Crystal, Space group, Method, Cell volume per atom [Å³ per atom]
Nb2NiF12, R-3, r²SCAN+U+rVV10, 12.9